Computed values

PBEsol run on trigonal Nb₃₃B₆N₁₄ (P321) finished: ρ = 8.18 g/cc, formation energy ΔEcp relative to the most competing phases = 41 meV/atom, electronic density of states at the Fermi level N(EF) = 0.39 per eV per atom
r²SCAN run on orthorhombic Sr₃MgGeP₄ (Pnma) finished: ρ = 3.54 g/cc, formation energy ΔEcp relative to the most competing phases = 47 meV/atom, crystal binding energy relative to isolated atoms = 3.75 eV per atom, electronic density of states at the Fermi level N(EF) = 0.09 per eV per atom
r2SCAN+rVV10 run on triclinic YRu₃P₄ (P1̄) finished: ρ = 7.01 g/cc, formation energy ΔEcp relative to the most competing phases = 65 meV/atom, crystal binding energy relative to isolated atoms = 5.74 eV per atom, electronic density of states at the Fermi level N(EF) = 0.25 per eV per atom
r²SCAN run on monoclinic SrZnSn₅ (Cc) finished: ρ = 5.47 g/cc, formation energy ΔEcp relative to the most competing phases = 90 meV/atom, crystal binding energy relative to isolated atoms = 2.98 eV per atom
r2SCAN+rVV10 run on triclinic WSe₅ (P1) finished: ρ = 6.63 g/cc, formation energy ΔEcp relative to the most competing phases = 25 meV/atom, crystal binding energy relative to isolated atoms = 3.93 eV per atom
r2SCAN+rVV10 run on monoclinic CoGa₂Se₃ (C2/m) finished: ρ = 5.60 g/cc, formation energy ΔEcp relative to the most competing phases = 91 meV/atom, crystal binding energy relative to isolated atoms = 3.68 eV per atom, electronic density of states at the Fermi level N(EF) = 0.26 per eV per atom
r2SCAN+rVV10 run on monoclinic Y₂Mn₂Te₅ (Cm) finished: ρ = 5.20 g/cc, formation energy ΔEcp relative to the most competing phases = 30 meV/atom, crystal binding energy relative to isolated atoms = 4.28 eV per atom
r²SCAN run on orthorhombic BaIr₅B₃ (Fmmm) finished: ρ = 13.49 g/cc, formation energy ΔEcp relative to the most competing phases = 28 meV/atom, crystal binding energy relative to isolated atoms = 6.63 eV per atom, electronic density of states at the Fermi level N(EF) = 0.37 per eV per atom
r2SCAN+rVV10 run on Ge2TeS6 (Cmmm) finished: ρ = 3.41 g/cc, formation energy ΔEcp relative to the most competing phases = 143 meV/atom, crystal binding energy relative to isolated atoms = 3.36 eV per atom, electronic density of states at the Fermi level N(EF) = 0.36 per eV per atom
r²SCAN run on tetragonal Zr₂CrGe₂ (P4/mbm) finished: ρ = 6.98 g/cc, formation energy ΔEcp relative to the most competing phases = 92 meV/atom, crystal binding energy relative to isolated atoms = 5.14 eV per atom, electronic density of states at the Fermi level N(EF) = 0.63 per eV per atom
r²SCAN run on triclinic YRhB₂O₆ (P1̄) finished: ρ = 5.24 g/cc, formation energy ΔEcp relative to the most competing phases = 102 meV/atom, crystal binding energy relative to isolated atoms = 6.36 eV per atom
r²SCAN run on NiTi6N7 (P21/m) finished: ρ = 5.27 g/cc, formation energy ΔEcp relative to the most competing phases = 68 meV/atom, crystal binding energy relative to isolated atoms = 6.37 eV per atom, electronic density of states at the Fermi level N(EF) = 0.32 per eV per atom
r²SCAN run on HgNiO3 (R-3) finished: ρ = 8.95 g/cc, crystal binding energy relative to isolated atoms = 3.35 eV per atom
r2SCAN+rVV10 run on trigonal Ni₄Co₃V₉B₁₈N₁₈Cl₃₂ (P3m1) finished: ρ = 2.96 g/cc, formation energy ΔEcp relative to the most competing phases = 25 meV/atom, crystal binding energy relative to isolated atoms = 5.24 eV per atom
r2SCAN+U run on rhombohedral Mn₂FeRuO₆ (R3) finished: ρ = 5.61 g/cc, formation energy ΔEcp relative to the most competing phases = 66 meV/atom
r2SCAN+U run on MgFeInO4 (P2/m) finished: ρ = 5.21 g/cc